Task: estimate the HSE06 result for Al₂Pt₃Sr [P6/mmm, hexagonal].
Answer: calculated band gap E_g 0.00 eV